DFT results

compound & system & functional & remark & result \\
\hline
CoSi$_2$(111) (bare, Si-Co-Si termination) & N atom (in C8H21N2Si; bonded to H, C and Si, and to Si of the surface) of reacted SiH2(NHtBu)2 (split into C8H21N2Si (on Co and Si) and H (on Co and Si)), coverage 0.91 per nm² & r²SCAN on r²SCAN+rVV10 geometries & other products may be lower & Q$_{Bader}$ of N (ground state) -1.62 e; Bader charge on N in the core-hole state, including the charge of the hole -1.44 e; adsorbate Bader electron gain in the core-hole state (overstates charge transfer) 0.53 \\
gas-phase reaction ZrF4(NH2Me) → ZrF4 + MeNH2 & - & a collision-limit estimate on r²SCAN-D4//PBE0-D3(BJ) & not checked against measurements & upper-limit estimate of log10(k$_∞$ / s⁻¹) at T = 200 °C 6.2; upper-limit estimate of log10(k$_∞$ / s⁻¹) at T = 300 °C 8.2; upper-limit estimate of log10(k$_∞$ / s⁻¹) at T = 400 °C 9.5 \\